Computed values

With HISS, we obtain for LiCu3TiTe4 (P-43m) (remark: without LO-TO splitting) an ω_max(Γ) of 304 1/cm.

Calculations on LaRu (Pm-3m) (on the lattice of YRu) with r2SCAN+SOC yield a density of states N(E) averaged over approximately E_F ± 0.2 eV of 0.658 states/eV per atom, a mean Fermi velocity ⟨v_F⟩ of 6.269 10⁵ m/s, a ħω_p (directional average) of 6.208 eV and a direction-averaged ρλ of 8.645 10⁻¹⁶ Ω m².

With r2SCAN+D3(BJ), we obtain for RbHS (I4/m) a frequency of the lowest Γ-point optical mode (negative values denote imaginary frequencies) of 50.42 1/cm, a mean clamped-ion dielectric constant of 3.186, a mean long-wavelength refractive index of 1.785 and a birefringence (n_e − n_o) of -0.070.

With r2SCAN, we obtain for Hf4PtAg (P4/mmm) a crystal density of 14.13 g/cc, an avg. NN distance r_NN of 2.929 Å, a unit-cell parameter a of 3.266 Å, a lattice constant c of 11.20 Å and an average Ag-site bond length (8 nearest neighbors) of 2.997 Å.

Calculations on Sr2ZnO2Br2 (C2/m) with r2SCAN+D3(BJ)-ATM yield a formation energy from the elements of -2.50 eV per atom.

Calculations on TaPd6Al (P4/mmm) with LDA yield a density of states N(E) averaged over approximately E_F ± 0.2 eV of 0.123 states/eV per atom.

Calculations on AgInTe2 (I-42d) (under an applied pressure of 1.5 GPa) with LDA (remark: doubtful: the gap is so narrow that the bands may be crossed or inverted) yield a theoretical minimum direct band gap of 0.021 eV. In the lab, AgInTe2 (I-42d) at ambient pressure shows a smallest direct gap of 1.12 eV (300 K, absorption).

With r2SCAN+D3(BJ), we obtain for TiMoS4 (R3m) ([1-100] axis strained uniaxially by -2.4%) (remark: without LO-TO splitting) an ω_max(Γ) of 460 1/cm.